Computed values

Within r2SCAN+U+rVV10, NaCdMnCl5 (sodium cadmium manganese chloride) (C2/c) is found to have a valence-band separation E_v1 − E_v2 within the VBM spin channel of 0.00 eV. Fr2TlEuF6 (Fm-3m) was studied in r2SCAN meta-GGA, where its valence-band separation E_v1 − E_v2 within the VBM spin channel equals 0.10 eV. TlBa3US6 (thallium barium uranium sulfide) (R-3c) was studied in r2SCAN+rVV10, where its valence-band separation E_v1 − E_v2 within the VBM spin channel equals 0.21 eV. Within r2SCAN+U, Sr3Fe2O4Cl2 (I4/mmm) is found to have a valence-band separation E_v1 − E_v2 within the VBM spin channel of 0.00 eV. NaLi2PuBr8 (P-1) was studied in r2SCAN+rVV10, where its valence-band separation E_v1 − E_v2 within the VBM spin channel equals 0.00 eV. Within r2SCAN meta-GGA, Ca2CmNbO6 (Pc) is found to have a valence-band separation E_v1 − E_v2 within the VBM spin channel of 0.00 eV. Within r2SCAN+U, NaV(SO4)2 (C2/m) is found to have a valence-band separation E_v1 − E_v2 within the VBM spin channel of 0.39 eV. Within r2SCAN+U, K3Co2F7 (potassium cobalt fluoride) (C2) is found to have a valence-band separation E_v1 − E_v2 within the VBM spin channel of 0.00 eV. Within r2SCAN meta-GGA, Lu3RuO7 (lutetium ruthenium oxide) (Amm2) is found to have a valence-band separation E_v1 − E_v2 within the VBM spin channel of 0.00 eV. Within r2SCAN+rVV10, Rb4Ce3PuS8 (R-3m) is found to have a valence-band separation E_v1 − E_v2 within the VBM spin channel of 0.00 eV and a ΔE to VB top of opposite spin of 2.11 eV. Within r2SCAN meta-GGA, Na2RuCl6 (P21/c) is found to have a valence-band separation E_v1 − E_v2 within the VBM spin channel of 0.00 eV. Na3LiTcO5 (sodium lithium technetium oxide) (P-1) was studied in r2SCAN meta-GGA, where its valence-band separation E_v1 − E_v2 within the VBM spin channel equals 0.04 eV. Cu2Ti3O8 (copper titanium oxide) (C2/m) was studied in r2SCAN meta-GGA, where its valence-band separation E_v1 − E_v2 within the VBM spin channel equals 0.21 eV. manganese(II) hexafluoroarsenate (P-1) was studied in r2SCAN+U+rVV10, where its valence-band separation E_v1 − E_v2 within the VBM spin channel equals 0.02 eV. BaMnSn2Se4 (Cmcm) was studied in r2SCAN+rVV10, where its valence-band separation E_v1 − E_v2 within the VBM spin channel equals 0.37 eV. ReBrCl6 (C2/c) was studied in r2SCAN+rVV10, where its valence-band separation E_v1 − E_v2 within the VBM spin channel equals 0.01 eV. Within r2SCAN+rVV10, CeAgCl6 (cerium silver chloride) (C2/m) is found to have a valence-band separation E_v1 − E_v2 within the VBM spin channel of 0.42 eV. Li5FeBr8 (lithium iron bromide) (Cmmm) was studied in r2SCAN+U, where its valence-band separation E_v1 − E_v2 within the VBM spin channel equals 0.02 eV. Ra2CoNbO6 (I4/mmm) was studied in r2SCAN+U, where its valence-band separation E_v1 − E_v2 within the VBM spin channel equals 0.00 eV. Within r2SCAN+rVV10, RbTlTcBr6 (C2/c) is found to have a valence-band separation E_v1 − E_v2 within the VBM spin channel of 0.00 eV. Within r2SCAN meta-GGA, KNaEuNbO5 (P4/nmm) is found to have a valence-band separation E_v1 − E_v2 within the VBM spin channel of 0.00 eV. GdYFe2O6 (gadolinium yttrium iron oxide) (Pmc21) was studied in r2SCAN+U, where its valence-band separation E_v1 − E_v2 within the VBM spin channel equals 0.01 eV. Within r2SCAN+U, KFeF4 (Cmcm) is found to have a valence-band separation E_v1 − E_v2 within the VBM spin channel of 0.00 eV. double perovskite Gd2MgTiO6 was studied in r2SCAN meta-GGA, where its valence-band separation E_v1 − E_v2 within the VBM spin channel equals 0.00 eV. Within r2SCAN+U, ZrVO4 (zirconium vanadium oxide) (C2/m) is found to have a valence-band separation E_v1 − E_v2 within the VBM spin channel of 0.00 eV. Within r2SCAN meta-GGA, Sr2BiCmO6 (P21/c) is found to have a valence-band separation E_v1 − E_v2 within the VBM spin channel of 0.00 eV. LiCu3Ru2O6 (lithium copper ruthenium oxide) (C2/m) was studied in r2SCAN meta-GGA, where its valence-band separation E_v1 − E_v2 within the VBM spin channel equals 0.00 eV. Within r2SCAN meta-GGA, NaCmMo2O8 (I-4) is found to have a valence-band separation E_v1 − E_v2 within the VBM spin channel of 0.13 eV. Within r2SCAN meta-GGA, CsPuMo2O8 (cesium plutonium molybdenum oxide) (P-3m1) is found to have a valence-band separation E_v1 − E_v2 within the VBM spin channel of 0.13 eV. Within r2SCAN+U, Ra3VO5 (radium vanadium oxide) (I4/mcm) is found to have a valence-band separation E_v1 − E_v2 within the VBM spin channel of 1.37 eV. Within r2SCAN+rVV10, LiTlOsBr6 (lithium thallium osmium bromide) (P-31c) is found to have a valence-band separation E_v1 − E_v2 within the VBM spin channel of 0.35 eV. RbUOsO6 (rubidium uranium osmium oxide) (Imma) was studied in r2SCAN meta-GGA, where its valence-band separation E_v1 − E_v2 within the VBM spin channel equals 0.04 eV.